DFT results

[r2SCAN+rVV10] SiH2 on an otherwise clean Ru(0001) surface, molecular adsorption, coverage 0.99 nm⁻² (remark: partly dissociated, with a bond stretched by over 18%; at best metastable, as a reacted form is lower in r2SCAN+rVV10): shortest interfacial Si-Ru bond, adsorbate Si to substrate Ru = 2.36 angstrom, shortest interfacial H-Ru bond, adsorbate H to substrate Ru = 1.69 angstrom, maximum change in Si–H bond length upon adsorption = 0.283 angstrom
[rev-vdW-DF2] SiF3 on Ru/Si-terminated RuSi(110) (CsCl prototype): nearest-neighbour Si_ads–Ru_surf distance = 2.39 angstrom, longest intra-adsorbate F-Si bond length = 1.62 angstrom